DFT results

formula  space group  method  remark  enthalpy of mixing ΔH_mix from the Cmc21 end members MgHg₂S₃ and MgHg₂Se₃ [meV/atom]
Mg2Hg4Se3S3  P1  ωB97X  doubtful: it includes the strain energy of another functional's geometry  -5.682